[HSE06] LaAs2P3 [P21/m]: calculated Eg = 0.09 eV
[r2SCAN+rVV10] Er2CI2 [P-3m1]: atomic volume = 26.1 Å3/atom